Computed values

When the band of the O-H stretch of weakly hydrogen-bonded OH bonded to Si (the lower in wavenumber of 2 such; one mode per cell) at the reacting site after the step O-MoOCl3* + H → O-MoOCl2* + HCl (earlier: MoOCl4 binds at O-H and loses Cl as HCl) on α-cristobalite SiO2(101) with 4.9 single silanols per nm² (1.6 nm² cell) is calculated with PBEsol (remark: such values missed their lab check in r2SCAN+rVV10; the product may have lower forms), the ω_harm is 3455 1/cm.

When the band of the antisymmetric deformation of CH3 bonded to C (6 modes per cell) at the reacting site after the step O-H* + Si(OEt)4 → O-Si(OEt)3* + EtOH on amorphous InGaZnO4 with a surface OH density of 6.9 nm⁻² (in-plane cell area of 1.2 nm²) is calculated with rev-vdW-DF2 (remark: such values missed their lab check in r2SCAN+rVV10; one small patch, and a learned potential made the glass; the product may have lower forms), the harmonic band position averaged over modes with intensities as weights is 1432 1/cm.

We ran RPBE at r²SCAN's lattice on a complex of S at the C position and a Si-on-C antisite defect (SC–SiC) in 4H-SiC (space group P6_3mc) (4H polytype, charge +2, C1 symmetry, local vibrational mode: the 2nd highest of 3, in a phonon gap) (remark: its lab check passed, but had no case like this) and found that its harmonic vibrational wavenumber is 672 1/cm.

When a loss peak (mostly the antisymmetric N-H stretch of weakly hydrogen-bonded NH2 bonded to Si) in the infrared difference spectrum (after less before, reacting groups only, field normal to the surface, 20 cm-1 line width) of the step N-H* + SiMe3Cl → N-SiMe3* + HCl on β-Si3N4(0001) with NH2 and NH coverages of 6.0 and 6.0 nm⁻² (in-plane cell area of 1.5 nm²) is calculated with r²SCAN+rVV10 (remark: such values missed their lab check in r2SCAN+rVV10; the product may have lower forms), the ω_harm is 3598 1/cm.

When the band of the Si-H stretch of SiH bonded to three Si (4 modes per cell) beside the reacting site before the step GeCl4(g) → GeCl3* + Cl* (at two bonded surface atoms (bare Si and bare Si)) on Si(110) slab with H atoms on the remaining surface sites (in-plane cell area of 1.3 nm²) is calculated with PBEsol, the harmonic band position averaged over modes with intensities as weights is 2077 1/cm.

We ran r²SCAN+rVV10 on the band of the C-C stretch of CH bonded to two C and Ru (mixed with the bend of CH bonded to two C and two Ru; the 2nd highest in wavenumber of 4 such; one mode per cell) at the reacting site after the step RuCp2 → C10H9Ru* + H* (RuCp2 dissociates at a C-H bond of a ring) on uncovered (0001) face of ruthenium (in-plane cell area of 1.0 nm²) (remark: such values missed their lab check in r2SCAN+rVV10; the product may have lower forms) and found that its ω_harm is 1306 1/cm and its harmonic vibrational frequency upon H-to-D isotopic substitution is 1218 1/cm.